Calculated properties

[r2SCAN] RbAuF6 (R-3m): ε(0) = 4.4
[PBEsol] MgIn2GeN4 (I-42m): heat of formation = -0.30 eV per atom
[r2SCAN] Mg2LaYSc2Pt4 (C222): average distance from Y to its 8 nearest neighbors = 3.246 Å
[SCAN+rVV10] IrAsTe (Pmn21), (100) in-plane biaxial strain of +1%: volume per atom = 20.2 Å³/atom
[BEEF-vdW] MgSiSb2 (Cm): heat of formation = 0.01 eV per atom
[HSE06] Rb2NaP (P63/mmc), (0001) in-plane biaxial strain of -0.75% (remark: without LO-TO splitting): ω_max(Γ) = 176 cm^-1
[TM] LaGa2Al4 (Cmmm): density of states N(E) averaged over approximately E_F ± 0.2 eV = 0.548 states/eV per atom
[r2SCAN] Ag2PbS2Te (Imm2): heat of formation = -0.15 eV per atom
[PBEsol] Sc4AgZn (P4/mmm): calculated E_g = 0.00 eV
[SCAN+rVV10] Sb4AlN5 (R3m): calculated minimum direct band gap = 0.338 eV
[HISS] hcp Al (P63/mmc), +1.6% uniaxial strain along [0001], other dimensions held (remark: doubtful): strain energy E_s = 2.174 meV/atom
[PBEsol] Ca3CoC4 (C2/m): volume per atom = 14.9 Å³/atom